| compound | space group | case | theory | remark | result |
|---|---|---|---|---|---|
| orthorhombic molybdenum phosphide | Pnma | - | GGA-PBEsol | - | formation energy -0.68 eV per atom |
| YGe2 | I41/amd | - | DFT-LDA | doubtful: it includes the strain energy of another functional's geometry | formation energy -0.60 eV per atom |
| Po2Bi2S | - | sheet, two layers, parallel, Po over Bi | HSE06+D3 | - | ionization energy 5.10 eV |
| rhombohedral CaAsH | R3m | - | PBEsol+D3(BJ) | - | shear modulus (Hill average) 28.25 GPa; Young's modulus (Hill average) 70.99 GPa; elastic constant C11 84.36 GPa; elastic constant C12 32.38 GPa; elastic constant C13 30.26 GPa; elastic constant C33 83.19 GPa |
| orthorhombic Cu<sub>2</sub>GeSTe<sub>2</sub> | Imm2 | - | HSE06 hybrid DFT | - | theoretical band gap 0.00 eV |
| orthorhombic lead hafnate | Amm2 | - | r2SCAN meta-GGA | - | electron effective mass 0.34 electron masses |
| orthorhombic SrCaAu<sub>2</sub>Zn<sub>2</sub> | Pmc2<sub>1</sub> | 1/1 superlattice | r2SCAN+SOC | - | density of states within about 0.4 eV of the Fermi level 0.520 states/eV per atom |
| tetragonal La<sub>2</sub>Ir<sub>3</sub>NiP<sub>4</sub> | P-4m2 | - | GGA-PBEsol | - | volume 16.4 Å³ per atom |
| orthorhombic Sr<sub>2</sub>Y<sub>2</sub>CuAgSeSTe<sub>4</sub> | Amm2 | 1/1 superlattice | GGA-PBEsol | - | hole mass (harmonic mean over directions) 0.296 m_e |
| orthorhombic LaYScGaC | Pmmm | 3/3 superlattice | PET-OMAD-S (machine-learned potential) | - | volume 22.1 Å³ per atom |
| TaRh2Ni | Amm2 | - | PET-OMat-S (machine-learned potential) | - | bulk modulus 240 GPa |
| orthorhombic Ag<sub>3</sub>Au<sub>3</sub>Sn<sub>2</sub> | Pmn2<sub>1</sub> | 2/2 superlattice | PET-MAD-S 1.6 (machine-learned potential) | - | volume 19.2 Å³ per atom |